{"formula": "B3AlP3As", "sg": "Amm2", "case": "at 4.5 GPa", "xc": "HSE12", "theoretical smallest valence-to-conduction band gap at the same k-point [eV]": 0.956}
{"formula": "rubidium cesium selenide (RbCsSe)", "sg": "P4/nmm", "xc": "HSE06", "theoretical smallest valence-to-conduction band gap at the same k-point [eV]": 2.511}
{"formula": "ordered Cd0.4Zn0.6O", "sg": "Cm", "case": "+1.2% uniaxial strain along [100]", "xc": "HSE06", "theoretical smallest valence-to-conduction band gap at the same k-point [eV]": 1.626, "strain energy Es [meV atom⁻¹]": 0.821, "uniaxial stress (tension positive) [GPa]": 1.640, "observed": "Cd0.4Zn0.6O (alloy, wurtzite, P63mc): optical gap = 2.95 eV (direct, electrodeposited polycrystalline film, optical transmission)"}
{"formula": "Ga3Al2P2Sb3", "sg": "R3m", "xc": "HSE06", "theoretical smallest valence-to-conduction band gap at the same k-point [eV]": 0.779}
{"formula": "Ag2CdSiSe4", "sg": "I-42m", "case": "+0.5% uniaxial strain along [001]", "xc": "HSE06", "theoretical smallest valence-to-conduction band gap at the same k-point [eV]": 1.446, "strain energy Es [meV atom⁻¹]": 0.066, "uniaxial stress (tension positive) [GPa]": 0.164}
{"formula": "BaSr5SSe3Te2", "sg": "Cm", "case": "-0.8% uniaxial strain along [100]", "xc": "DD-RSH-CAM", "theoretical smallest valence-to-conduction band gap at the same k-point [eV]": 3.396}
{"formula": "potassium yttrium sulfide (KYS2)", "sg": "R-3m", "case": "+2% biaxial strain in the (11-20) plane", "xc": "HSE06", "theoretical smallest valence-to-conduction band gap at the same k-point [eV]": 4.029, "strain energy Es [meV atom⁻¹]": 6.026, "mean in-plane stress σ∥ (positive = tensile) [GPa]": 1.809}
{"formula": "ordered In0.5Al0.5P0.75Sb0.25", "sg": "R3m", "case": "+2% biaxial strain in the (11-20) plane, other dimensions held", "xc": "HSE06", "theoretical smallest valence-to-conduction band gap at the same k-point [eV]": 0.851, "strain energy Es [meV atom⁻¹]": 10.12, "mean in-plane stress σ∥ (positive = tensile) [GPa]": 3.094}
{"formula": "Mg2Sc2S2Se3", "sg": "P-3m1", "xc": "r2SCAN+D3(BJ)", "theoretical smallest valence-to-conduction band gap at the same k-point [eV]": 2.148}
{"formula": "cesium bromide (CsBr2)", "sg": "C2/m", "xc": "AM05", "theoretical smallest valence-to-conduction band gap at the same k-point [eV]": 2.107}
{"formula": "Pb3Sn3S4Se2", "sg": "P3m1", "case": "-1% uniaxial strain along [0001]", "xc": "B3PW91", "theoretical smallest valence-to-conduction band gap at the same k-point [eV]": 0.775}
{"formula": "ordered In0.25Al0.75N", "sg": "Pm", "case": "+2% biaxial strain in the (010) plane, other dimensions held", "xc": "DD-RSH-CAM", "theoretical smallest valence-to-conduction band gap at the same k-point [eV]": 3.483}